First-principles data

Within HSE06, B₂NP (Pmc2₁, orthorhombic) (+3.6% biaxial strain in the (001) plane, other dimensions held) is found to have a calculated band gap of 1.8 eV. NaBi2TaO6 (R3) (+1.5% biaxial strain in the (10-10) plane) was studied in HSE06, where its calculated band gap equals 4.2 eV.